With r2SCAN meta-GGA, we obtain for LiCd₂GaS₄ (Pmn2₁) a dS/dΩ of the strongest Raman line with ω > 50 cm⁻¹ of 110.3 10⁻⁹ per cm and steradian, a differential Raman cross-section per unit volume summed over all non-LO lines above 50 cm⁻¹ of 580.6 10⁻⁹ per cm and steradian, a fraction of the total integrated Raman intensity in the strongest peak of 19 % and a highest zone-centre vibrational wavenumber excluding the longitudinal-optical (LO) shift of 370 cm⁻¹.